Calculated properties

| Compound | System | Method | Remark | Result |
|---|---|---|---|---|
| AlN (wurtzite, bulk) | unstrained | RPBE on r2SCAN+rVV10 geometries | not checked against measurements | calculated band-gap energy 4.3 eV |
| planar-constrained hexagonal h-AlN with 25% of the cations replaced by Sc | in-plane lattice fixed to that of wurtzite (0001) at -3% biaxial strain, one Al₃₆Sc₁₂N₄₈ special quasirandom structure | r2SCAN meta-GGA | the same calculation in HSE06 missed its lab check | calculated band-gap energy (counting any defect levels) 2.3 eV |
| antipolar orthorhombic (Pbca) ZrO2 | clamped to the polar phase's (111) plane at -1% biaxial strain, in its own lowest orientation | HSE06 on r2SCAN+rVV10 geometries | not checked against measurements | calculated band-gap energy 5.5 eV |
| In-doped polar orthorhombic ZrO₂ (Pca2₁) with In on 12.5% of cation sites and charge-compensating vacancies on 3.12% of O sites | zero external stress, single Zr₂₈In₄O₆₂ SQS cell, lowest-lying free (unconstrained) switching path found, 32-f.u. cell | HSE06 on r2SCAN+rVV10 geometries | - | calculated band-gap energy (at the transition state) 5.2 eV |
| Ba₃Hf₂O₇ member of the Ruddlesden-Popper homologous series | (001) epilayer with +2% biaxial strain, sp. gr. I4/mmm | HSE06 on r2SCAN+rVV10 geometries | not checked against measurements; functionals give different space groups | calculated band-gap energy 5.0 eV |
| Sr-doped polar orthorhombic HfO₂ (Pca2₁) with Sr on 3.12% of cation sites and charge-compensating vacancies on 1.56% of O sites | in-plane lattice fixed to the polar phase's (111) plane at 0% biaxial strain, most stable orientation of this phase, one Hf₃₁SrO₆₃ special quasirandom structure | r2SCAN meta-GGA | not checked against measurements | calculated band-gap energy (counting any defect levels) 4.2 eV |
| tetragonal (P42/nmc) HfO2 with Sm on 12.5% of the cation sites and compensating vacancies on 3.12% of the O sites | stress-free, one quasi-random Hf28Sm4O62 cell | r2SCAN meta-GGA | not checked against measurements; the tetragonal cell is distorted, and is tetragonal only on average; nearer to cubic than to tetragonal; 4f levels left out | calculated band-gap energy (counting any defect levels) 4.8 eV |
| cation-anion co-doped m-Hf₀.₅Zr₀.₅O₂ (P21/c), V on 12.5% of cation sites, N on 6.25% of anion sites | fully relaxed Hf₁₄Zr₁₄V₄O₆₀N₄ supercell, one special quasi-random structure | HSE06 on r2SCAN+rVV10 geometries | not checked against measurements | calculated band-gap energy (counting any defect levels) 3.6 eV |
| monoclinic (P21/c) Hf0.5Zr0.5O2 with Ge on 6.25% of the cation sites and uncompensated vacancies on 3.12% of the O sites | stress-free, one quasi-random Hf15Zr15Ge2O62 cell | HSE06 on r2SCAN+rVV10 geometries | not checked against measurements | calculated band-gap energy (counting any defect levels) 3.3 eV |
| Hf/C co-doped AlN (4.17% Hf on metal sites, 4.17% C on anion sites) constrained to the flat-layered hexagonal geometry | fully relaxed Al₄₆Hf₂C₂N₄₆ supercell, one special quasi-random structure | HSE06 on r2SCAN+rVV10 geometries | this method missed its lab check | calculated band-gap energy (counting any defect levels) 4.4 eV |
| wurtzite Al₀.₆₇Sc₀.₃₃N co-doped with Zn on 8.33% of cation sites and O on 8.33% of anion sites | fully relaxed Al₂₈Sc₁₆Zn₄N₄₄O₄ supercell, one special quasi-random structure | DFT-LDA | the same calculation in HSE06 missed its lab check | calculated band-gap energy (counting any defect levels) 2.7 eV |
| rutile TiO₂ with 1 Ti replaced by Al and 1 by P in a supercell of 16 formula units | lowest-energy configuration found, zero stress, space group P1 | HSE06 on r2SCAN+rVV10 geometries | not checked against measurements; the rutile cell can't hold a distortion that may lower it | calculated band-gap energy 3.5 eV |
| Si-substituted wurtzite Al₀.₇₅Sc₀.₂₅N (cation-site fraction 12.5%) with compensating cation vacancies (cation-site fraction 4.17%) | stress-free, single Al₂₈Sc₁₂Si₆N₄₈ special quasirandom structure, collective polarization reversal through the hexagonal-BN-like intermediate | HSE06 on r2SCAN+rVV10 geometries | - | calculated band-gap energy (at the transition state) 3.4 eV |
| Ca-Zr co-doped wurtzite GaN with 25% Ca and 25% Zr on the cation sites | fully relaxed Ga₂₄Ca₁₂Zr₁₂N₄₈ supercell, one special quasi-random structure | HSE06 on r2SCAN+rVV10 geometries | this method missed its lab check | calculated band-gap energy (counting any defect levels) 2.5 eV |
| 4-layer stack of H-MoTe2 in AbA CaC AcA CbC stacking | atomic planes listed from the bottom, A/B/C for anions and a/b/c for cations | optB86b-vdW | not checked against measurements | calculated band-gap energy 0.8 eV |
| polar Pca2₁ phase of ZrO₂ with 12.5 cat.% V and N on 6.25% of anion sites | fully relaxed Zr₂₈V₄O₆₀N₄ supercell, one special quasi-random structure | HSE06 hybrid DFT | not checked against measurements; the polar phase is strongly distorted; a more distorted form of the stress-free polar phase is lower | calculated band-gap energy (counting any defect levels) 3.9 eV |